| Crystal | Space group | Functional | Result |
|---|---|---|---|
| Cd2S4Si (101) | I-42m | r²SCAN | ionization energy 6.57 eV |
| BiO6RuTi (10-11) | P312 | r²SCAN | surface energy 0.78 J/m² |